First-principles data

B1 lead monotelluride
functional: MS2
longitudinal elastic wave velocity: 3.10 km s⁻¹
v_T: 1.81 km s⁻¹
Debye temperature T_D: 175 K
measured: longitudinal speed of sound = 2910 m/s (300 K, ultrasonic pulse-echo), transverse speed of sound = 1610 m/s, or 1.61 km/s (rock-salt, ultrasonic), Debye temperature = 130 K (calorimetric, average over 20-260 K)

C49 zirconium disilicide
functional: HSEsol
K_0: 143 GPa